| compound | space group | system | functional | remark | ΔE_f [eV atom⁻¹] |
|---|---|---|---|---|---|
| Be4FeRu3Si4 | Imm2 | - | r2SCAN | - | -0.5 |
| Pd3V2S8 | P-3m1 | 2D sheet, number of layers: 1 | PET-MAD-S 1.6+D3(BJ) (machine-learned potential) | - | -0.5 |
| Sc2SiSe | Cmcm | - | MS0 | doubtful: it includes the strain energy of another functional's geometry | -1.2 |
| Hf2TaSi2 | P4/mbm | - | r2SCAN+rVV10 | - | -0.9 |